First-principles data

BiSbTe2Se in R3m, no. 160, atomically thin sheet, 3 layers
functional: DFT (LDA)
remark: doubtful
ionization potential (IP): 5.62 eV

Sc2InGaSi4O14 in C2, no. 5
functional: DFT (r2SCAN)
hole effective mass (harmonic mean over directions): 2.401 m_e

lithium orthothioborate in Pnma, no. 62, neutral vacancy on the lithium sublattice (VLi) (site 2 of 2), 28-atom cell, from the pure elements
functional: r2SCAN+D3(BJ)
remark: doubtful: it includes the strain energy of another functional's geometry
energy of formation: 3.78 eV

gold(100) surface in I4/mmm, no. 139, 11.9 Å film
functional: DFT (PBE)
electronic density of states near the Fermi level (within about 0.2 eV): 0.308 states/eV per atom

silica, thin (110)-oriented layer, about 9 Å thick, with Se for the outermost O
functional: DFT (PBEsol)
work function: 3.53 eV

R8 germanium(11-20) surface, 16.0 Å film, hydrogen-capped
functional: DFT (PBEsol)
surface energy referenced to the bulk and molecular H2: 0.505 J/m^2

NiClI in R3m, no. 160, atomically thin sheet, 2 layers
functional: rev-vdW-DF2
magnetic moment per atom: 0.65 μB per atom

MgCd2O3 in P3m1, (11-20) surface, 3.4 Å film
functional: DFT (PBEsol)
ionization potential (IP): 5.68 eV

PbTe in I4/mmm, neutral Pb vacancy, under +1% of biaxial strain in the (001) plane, 32-atom cell, Pb-rich
functional: DFT (PBEsol)
remark: doubtful
energy of formation: 2.21 eV

yttrium phosphide(001) surface in Fm-3m, no. 225, 22.4 Å film
functional: DFT (r2SCAN)
work function: 4.15 eV

InGaAl2P4 in R3m, (11-20) surface, 7.9 Å film
functional: DFT (PBEsol)
average nearest-neighbor distance ⟨dNN⟩: 2.359 Å
separation of the film's two opposite outermost atomic planes: 6.794 Å
separation of the closest pair of atoms: 2.316 Å

Sc2PCl3 in P4/mmm, no. 123
functional: DFT (PBE)
lattice constant a: 5.229 Å
cell length c: 5.001 Å

MgTiAgTl in F-43m, no. 216
functional: RPBE
D(EF): 0.703 states/eV per atom

ordered In0.75Ga0.25P in Amm2, no. 38, selenium on the phosphorus site (SeP) (next to 2 Ga and 2 In), under +2.25% of biaxial strain in the (001) plane, 1 in 16
functional: DFT (PBEsol)
substitution energy E_sub: 0.05 eV

PbSiGe2 in Cm, no. 8
functional: PET-OMAD-S (machine-learned potential)
volume per atom: 25.9 Å³/atom

Fe2AsI in P4mm, no. 99, atomically thin sheet, 2 layers
functional: rev-vdW-DF2
cleaving energy: 0.59 J/m^2